PET-OMAD-S (machine-learned potential) run on Zr₂Nb₂Pd (I4/mmm) finished: ΔEf = -0.3 eV/atom
r2SCAN+SOC run on ordered Hf₀.₅Ti₁.₅Cu (P4mm) finished: ΔEf = -0.1 eV/atom
HSE06 hybrid DFT run on Ta₂V₂CN₃ (P3m1) (remark: doubtful: it includes the strain energy of another functional's geometry) finished: ΔEf = -1.0 eV/atom
r2SCAN meta-GGA run on Cd₂PbS₂Te (P3m1) finished: ΔEf = -0.6 eV/atom
r2SCAN meta-GGA run on CrMo₂Pt₆Zn₃ (Cmmm) (remark: not the ground state) finished: ΔEf = -0.5 eV/atom
GGA-PBEsol run on InGa2AlAs4 (P3m1) finished: ΔEf = -0.3 eV/atom
GGA-PBEsol run on CsKAg₂Te₂ (P-3m1) finished: ΔEf = -0.6 eV/atom
DFT-LDA run on Au2AgCuIn2 (C2) (remark: doubtful: it includes the strain energy of another functional's geometry) finished: ΔEf = -0.1 eV/atom
r2SCAN+D3(BJ) run on Hf₂ZrTiN₄ (Pmmm) finished: ΔEf = -2.0 eV/atom
HSE06 hybrid DFT run on Li₂BiIO₆ (Fm-3m) (remark: doubtful: two programs disagree under PBEsol) finished: ΔEf = -0.9 eV/atom
r2SCAN meta-GGA run on Pb3Sb2S4Te2 (R-3m) (remark: doubtful: it includes the strain energy of another functional's geometry) finished: ΔEf = -0.5 eV/atom
r2SCAN meta-GGA run on Al₇P₂Sb₅ (R3m) finished: ΔEf = -0.3 eV/atom
PBEsol+D3 run on Rb₃ClI₂ (P-3m1) finished: ΔEf = -2.0 eV/atom
r2SCAN+rVV10 run on CaCd2ZnS4 (R3m) (remark: doubtful: it includes the strain energy of another functional's geometry) finished: ΔEf = -1.1 eV/atom
DFT-LDA run on Cs₃PS₃ (R3m) finished: ΔEf = -1.1 eV/atom
DFT-LDA run on RbC (Immm) (remark: doubtful: it includes the strain energy of another functional's geometry) finished: ΔEf = 0.4 eV/atom